Calculated properties

PBE predicts that the (110) facet of sinoite (Si2N2O) (14.1 Å slab) has a CBM depth below vacuum of 2.98 eV.
r²SCAN+D3(BJ) gives a nanosheet of Sb2SSeTe (R3m) (2 monolayers) (remark: doubtful) a CBM depth below vacuum of 4.44 eV.